With r2SCAN+rVV10, we obtain for one adsorbed Mo atom at a step along the close-packed direction of Mo(110) with an alternating Mo–Sb edge (remark: the adatom is metastable, as it's lower once it enters or rearranges the surface; the slab's magnetism may be an artefact; the added element's arrangement is assumed) a first-neighbor distance to Mo at the foot of the step of 2.36 Å, a net Bader charge at the bottom of the step of -0.04 e and a Hirshfeld local magnetic moment magnitude at the bottom of the step of 0.01 Bohr magnetons.